DFT (PBEsol) predicts that Sb(Ta) (site 3 of 3) in N₃NbTa₅ in R3 (1 out of 20) has a substitutional energy of 3.31 eV.
DFT (PBEsol) predicts that Pd substituting for Pt in CoPt3 in Pm-3m (1 in 24) has a substitutional energy of 0.10 eV.
SCAN+rVV10 predicts that In(Au) in Au₂PtZn in P4/mmm (1 out of 16) (remark: doubtful: it includes the strain energy of another functional's geometry) has a substitutional energy of -0.47 eV.
PET-OMat-S (machine-learned potential) predicts that Pb substituting for Ge (6-fold site) in U3Cu4Ge4 in C2/m (1 in 12) has a substitutional energy of 1.26 eV.
DFT (PBEsol) predicts that Co(Rh) in RhV in P4/mmm (1 out of 16) has a substitutional energy of 0.51 eV.
SevenNet-l3i5 (machine-learned potential) predicts that S(O) (next to 1 Al) in Al₂Ca₃O₆ in I4/mmm (1 out of 30) has a substitutional energy of 3.31 eV.
SOGGA11 predicts that S(N) (next to 3 Al and 1 Ga) in Al₃GaN₂P₂ in Cm (1 out of 8) has a substitutional energy of -0.12 eV.
DFT (r2SCAN) predicts that Cu(Mg) in BaF₄Mg in Cmcm (1 out of 4) has a substitutional energy of 5.90 eV.
DFT (PBEsol) predicts that As(S) (site 2 of 6) in Cd₇S₆Se in R3m (1 out of 18) (remark: doubtful: it relaxed to a cell whose proportions differ from the given one's by over 8%) has a substitutional energy of 2.36 eV.
MACE-MPA-0 (machine-learned potential) predicts that Al substituting for Si (site 1 of 4) in Si2CGe in Pmc21 (1 in 16) (remark: doubtful: it relaxed to a cell whose proportions differ from the given one's by over 8%) has a substitutional energy of -0.73 eV.
DFT (r2SCAN) predicts that As(Se) in Se₄Sr₅Te in I4/m (1 out of 16) has a substitutional energy of 3.07 eV.
DFT (PBEsol) predicts that P substituting for S (site 1 of 3) in Zn2SSe in Pmm2 (1 in 6) has a substitutional energy of 2.26 eV.
DFT (r2SCAN) predicts that Li(Si) in andalusite (Al₂O₅Si) (1 out of 4) has a substitutional energy of 10.26 eV.
DFT (LDA) predicts that W(Y) in A-type O₃Y₂ in P-3m1 (1 out of 18) (remark: doubtful: it includes the strain energy of another functional's geometry) has a substitutional energy of 7.72 eV.
PET-OMat-S (machine-learned potential) gives Ti(Hf) in Al₄HfNi₂Zn in I4/mmm (1 out of 4) a substitutional energy of 0.04 eV.
DFT (r2SCAN) gives Se substituting for O in RuO2 in Pa-3 (1 in 32) a substitutional energy of 4.02 eV.